PBEsol on HSE06 geometries run on w-aluminum nitride, complex formed by a Hf atom occupying an Al lattice site and a Li atom occupying an Al lattice site (Hf_Al–Li_Al), charge 0, spin 1/2, about C1 symmetry, nucleus: N with 3 Al at 1.89 to 1.91 Å and 1 Li at 2.26 Å, with the most spin finished: ¹⁴N isotropic hyperfine coupling constant = 14.3 MHz, axial part b of the ¹⁴N hyperfine interaction (A∥ = a_iso + 2b) = 27.8 MHz, ¹⁴N nuclear quadrupole coupling constant = 4.28 MHz, Voronoi spin population of the atom = 0.602 electrons
DD-PBE0 on HSE06 geometries run on cubic BN (boron nitride) (space group F-43m, No. 216), complex formed by a B vacancy and the H interstitial (V_B–H_i), charge -1, spin 1/2, about Cs symmetry, nucleus: N with 3 B at 1.48 to 1.50 Å, 2.77 Å from the atom with the most spin, mean of 2 alike finished: ¹⁴N isotropic hyperfine coupling constant = 9.26 MHz, axial part b of the ¹⁴N hyperfine interaction (A∥ = a_iso + 2b) = 4.52 MHz, ¹⁴N nuclear quadrupole coupling constant = -2.41 MHz, Voronoi spin population of the atom = 0.078 electrons